Computed values

| compound | space group | theory | remark | result |
|---|---|---|---|---|
| Fe5Na2O8 | P2/m, #10 | r²SCAN | the magnetic order is undecided | net magnetic moment 0.00 μB/atom |
| Cr2BiTe4 | P2/m, #10 | r²SCAN | - | volume 30.0 Å³/atom |